DFT results

When SnPbGe4 in Cm is calculated with vdW-DF-cx (remark: doubtful: it includes the strain energy of another functional's geometry), the SnGe2–PbGe2 mixing energy (Imma endmembers as reference) is 11.07 meV atom⁻¹.